Calculated properties

Crystal & Space group & System & Method & Remark & Result \\
\hline
PbCa$_2$BaS & P4/mmm & - & WC & without LO-TO splitting & ω$_{max}$(Γ) 329 1/cm \\
orthorhombic InLaO$_3$ & - & under uniaxial strain of +1.5% in the [010] direction & HSE06@PBE & - & theoretical E$_g$ (direct) 3.989 eV \\